Simulation summary

NbVSe4 (C2/m); rVV10; enthalpy of formation: -0.7 eV per atom
V2Ni13 (P-1); DFT (PBEsol); enthalpy of formation: -0.1 eV per atom